Computed values

compound, symmetry, system, functional, remark, isotropic ¹⁷O hyperfine coupling a [MHz], axial ¹⁷O hyperfine coupling b (A∥ = a + 2b) [MHz], quadrupole coupling eQVzz/h of ¹⁷O [MHz], net spin on the atom (in its Voronoi cell) [electrons]
monoclinic ZrO2, P21/c, "La on Zr's site next to Nb on Zr's site, charge -1, spin 1/2, about C1 symmetry, nucleus: O with 1 Nb at 2.04 Å and 2 Zr at 2.10 to 2.14 Å, 2.04 Å from the atom with the most spin", PBEsol on HSE06 geometries, -, 3.66, -3.19, -1.51, 0.032
monoclinic HfO2, -, "complex formed by a Mg atom occupying a Hf lattice site and a Si atom occupying a Hf lattice site (Mg_{Hf}–Si_{Hf}), charge -1, spin 1/2, about C1 symmetry, nucleus: O with 1 O at 2.08 Å and 3 Hf at 2.09 to 2.15 Å, 2.08 Å from the atom with the most spin", PBEsol on HSE06 geometries, this charge is never the stable one, -57.2, -67.5, -5.23, 0.421
corundum (Al2O3), -, "complex formed by a Cl atom occupying an O lattice site and an O self-interstitial (Cl_{O}–O_{i}), charge 0, spin 1/2, about C1 symmetry, nucleus: O with 3 Al at 1.81 to 1.98 Å and 1 O at 1.86 Å, part of the defect, 1.86 Å from the atom with the most spin", PBEsol on HSE06 geometries, this charge is never the stable one, -51.8, -75.6, -4.92, 0.435